Computed values

Task: estimate the LDA result for Pt2TaS6 [C2/m] (on the lattice of Zr2TaS6).
Answer: calculated electronic band gap 0.00 eV

Q: What does r2SCAN give for HfH2Te2 [C2/m]?
A: The electronic density of states near the Fermi level (within about 0.2 eV) is 0.115 states/eV per atom.

Q: What does PBEsol give for Cd2TaN3 [C2/m]?
A: The E_form is -0.18 eV per atom.

Q: What does r²SCAN+rVV10 give for PtZrSnSe6 [P312]?
A: The lattice parameter a is 6.489 Å, the lattice constant c is 6.305 Å, the density is 6.348 g/cm^3 and the average nearest-neighbor distance is 2.576 Å.

Task: estimate the PBEsol+D3 result for Al3PAs2 [P-3m1].
Answer: volume per atom 17.1 Å^3/atom

Q: What does r2SCAN give for TiNi2Au [P4/mmm]?
A: The density is 11.30 g/cm^3, the average nearest-neighbor distance is 2.611 Å, the lattice parameter a is 3.941 Å, the lattice constant c is 3.427 Å and the ⟨d_NN⟩ (Au site, 12-fold coordination) is 2.670 Å.

Task: estimate the PET-MAD-S 1.6 (machine-learned potential) result for Tl2ZnF4 [I4/mmm].
Answer: E_form -2.25 eV per atom

Q: What does r2SCAN give for ScZrTaO6 [P42nm] (at 20 GPa)?
A: The relative volume variation is -7.631 %.